Computed values

According to r²SCAN+rVV10, C16H24N6O8 (P-1) has a mean net atomic charge of C from Bader analysis of 0.59 e, a mean net atomic charge of H from Bader analysis of 0.25 e, a mean net atomic charge of O from Bader analysis of -1.26 e and a mean net atomic charge of N from Bader analysis of -0.89 e.

At the DFT (r2SCAN) level, Hf₂VCo₃ (R-3m) shows a mean net atomic charge of Hf from Bader analysis of 1.39 e, a mean net atomic charge of V from Bader analysis of 0.55 e and a mean net atomic charge of Co from Bader analysis of -1.11 e.

At the r²SCAN+rVV10 level, K₂LiInBr₆ (P2₁/c) shows a mean net atomic charge of K from Bader analysis of 0.85 e, a mean net atomic charge of Li from Bader analysis of 0.92 e, a mean net atomic charge of In from Bader analysis of 1.55 e and a mean net atomic charge of Br from Bader analysis of -0.69 e.

At the DFT (r2SCAN) level, Zr₂ZnGa₃ (Fmmm) shows a mean net atomic charge of Zr from Bader analysis of 1.33 e, a mean net atomic charge of Zn from Bader analysis of -0.50 e and a mean net atomic charge of Ga from Bader analysis of -0.72 e.

At the DFT (r2SCAN) level, tetragonal dizinc titanate shows a mean net atomic charge of Zn from Bader analysis of 1.36 e, a mean net atomic charge of Ti from Bader analysis of 2.34 e and a mean net atomic charge of O from Bader analysis of -1.27 e.

At the r²SCAN+rVV10 level, C₃H₃IO₂ (Cmce) shows a mean net atomic charge of C from Bader analysis of 0.46 e, a mean net atomic charge of H from Bader analysis of 0.31 e, a mean net atomic charge of O from Bader analysis of -1.23 e and a mean net atomic charge of I from Bader analysis of 0.15 e.

At the DFT (r2SCAN) level, Sc₂NiIn (P4/mmm) shows a mean net atomic charge of Sc from Bader analysis of 1.43 e, a mean net atomic charge of Ni from Bader analysis of -1.69 e and a mean net atomic charge of In from Bader analysis of -1.17 e.

At the DFT (r2SCAN) level, V₄Ni₅Rh₄ (I4/m) shows a mean net atomic charge of V from Bader analysis of 1.19 e, a mean net atomic charge of Ni from Bader analysis of -0.36 e and a mean net atomic charge of Rh from Bader analysis of -0.74 e.

According to DFT (r2SCAN), Fe₃Cr₁₂S₂₀ (P-1) has a mean net atomic charge of Fe from Bader analysis of 1.11 e, a mean net atomic charge of Cr from Bader analysis of 1.37 e and a mean net atomic charge of S from Bader analysis of -0.99 e.

At the r²SCAN+rVV10 level, CsPaSe₂ (P2₁/m) shows a mean net atomic charge of Cs from Bader analysis of 0.76 e, a mean net atomic charge of Pa from Bader analysis of 1.77 e and a mean net atomic charge of Se from Bader analysis of -1.26 e.

According to DFT (r2SCAN), Li2SrGeO2S2 (C2) has a mean net atomic charge of Li from Bader analysis of 0.89 e, a mean net atomic charge of Sr from Bader analysis of 1.62 e, a mean net atomic charge of Ge from Bader analysis of 1.92 e, a mean net atomic charge of O from Bader analysis of -1.44 e and a mean net atomic charge of S from Bader analysis of -1.22 e.

According to DFT (r2SCAN), Sm2As4O9 (P-1) has a mean net atomic charge of Sm from Bader analysis of 2.29 e, a mean net atomic charge of As from Bader analysis of 1.76 e and a mean net atomic charge of O from Bader analysis of -1.29 e.

At the DFT (r2SCAN) level, Sr₂Ag₅In₄ (Fmmm) shows a mean net atomic charge of Sr from Bader analysis of 1.40 e, a mean net atomic charge of Ag from Bader analysis of -0.48 e and a mean net atomic charge of In from Bader analysis of -0.09 e.

At the DFT (r2SCAN) level, Mn₃Fe (Pmm2) shows a mean net atomic charge of Mn from Bader analysis of 0.08 e and a mean net atomic charge of Fe from Bader analysis of -0.25 e.

At the r²SCAN+U level, SrVSi₂O₆ (C2/c) shows a mean net atomic charge of Sr from Bader analysis of 1.65 e, a mean net atomic charge of V from Bader analysis of 1.56 e, a mean net atomic charge of Si from Bader analysis of 3.31 e and a mean net atomic charge of O from Bader analysis of -1.64 e.

According to r²SCAN+rVV10, PuI₂ (P6₃mc) has a mean net atomic charge of Pu from Bader analysis of 1.38 e and a mean net atomic charge of I from Bader analysis of -0.69 e.

According to DFT (r2SCAN), ZrZnAl (Imma) has a mean net atomic charge of Zr from Bader analysis of 1.06 e, a mean net atomic charge of Zn from Bader analysis of -1.06 e and a mean net atomic charge of Al from Bader analysis of 0.00 e.

According to r²SCAN+rVV10, Rb₂EuMgBi₂ (P-4m2) has a mean net atomic charge of Rb from Bader analysis of 0.72 e, a mean net atomic charge of Eu from Bader analysis of 1.19 e, a mean net atomic charge of Mg from Bader analysis of 1.33 e and a mean net atomic charge of Bi from Bader analysis of -1.98 e.

According to r²SCAN+rVV10, Ni₃Bi₂Te₂ (C2/m) has a mean net atomic charge of Ni from Bader analysis of -0.12 e, a mean net atomic charge of Bi from Bader analysis of 0.42 e and a mean net atomic charge of Te from Bader analysis of -0.25 e.

At the DFT (r2SCAN) level, Co2Se3 (R-3c) shows a mean net atomic charge of Co from Bader analysis of 0.58 e and a mean net atomic charge of Se from Bader analysis of -0.38 e.

According to r²SCAN+rVV10, YPTeSe₃ (P-1) has a mean net atomic charge of Y from Bader analysis of 1.93 e, a mean net atomic charge of P from Bader analysis of 0.31 e, a mean net atomic charge of Te from Bader analysis of -0.39 e and a mean net atomic charge of Se from Bader analysis of -0.62 e.

At the r²SCAN+rVV10 level, Rb2Gd2Te3S (P3m1) shows a mean net atomic charge of Rb from Bader analysis of 0.78 e, a mean net atomic charge of Gd from Bader analysis of 1.81 e, a mean net atomic charge of Te from Bader analysis of -1.26 e and a mean net atomic charge of S from Bader analysis of -1.40 e.

At the DFT (r2SCAN) level, Cr₅MnSi₂ (P-4m2) shows a mean net atomic charge of Cr from Bader analysis of 0.35 e, a mean net atomic charge of Mn from Bader analysis of 0.04 e and a mean net atomic charge of Si from Bader analysis of -0.89 e.

At the DFT (r2SCAN) level, Sr₆Au₅Sb (Immm) shows a mean net atomic charge of Sr from Bader analysis of 1.37 e, a mean net atomic charge of Au from Bader analysis of -1.31 e and a mean net atomic charge of Sb from Bader analysis of -1.65 e.